Computed values

Task: estimate the G0W0 from r2SCAN (with r2SCAN's spin-orbit coupling added) result for Cd3Te2Se (Cc).
Answer: smallest vertical gap minus band gap by single-shot GW including spin-orbit effects 0.00 eV

Q: What does G0W0 from r2SCAN (with r2SCAN's spin-orbit coupling added) give for BiTaO4 (Pnna)?
A: The smallest vertical gap minus band gap by single-shot GW including spin-orbit effects is 0.00 eV.

Task: estimate the G0W0 from r2SCAN (with r2SCAN's spin-orbit coupling added) result for Ba2LaBiO6 (C2/m).
Answer: smallest vertical gap minus band gap by single-shot GW including spin-orbit effects 0.27 eV

Task: estimate the G0W0 from r2SCAN (with r2SCAN's spin-orbit coupling added) result for BaAu2SnS4 (C2221).
Answer: smallest vertical gap minus band gap by single-shot GW including spin-orbit effects 0.38 eV

Task: estimate the G0W0 from r2SCAN (with r2SCAN's spin-orbit coupling added) result for grumiplucite (Bi2HgS4) (C2/m).
Answer: smallest vertical gap minus band gap by single-shot GW including spin-orbit effects 0.00 eV

Q: What does G0W0 from r2SCAN (with r2SCAN's spin-orbit coupling added) give for AgCd2GaSe2S2 (Cm)?
A: The smallest vertical gap minus band gap by single-shot GW including spin-orbit effects is 0.00 eV.

Q: What does G0W0 from r2SCAN (with r2SCAN's spin-orbit coupling added) give for cubic spinel CdIn2O4?
A: The smallest vertical gap minus band gap by single-shot GW including spin-orbit effects is 0.08 eV.

Q: What does G0W0 from r2SCAN (with r2SCAN's spin-orbit coupling added) give for Ag2MgSiTe4 (I-42m)?
A: The smallest vertical gap minus band gap by single-shot GW including spin-orbit effects is 0.00 eV.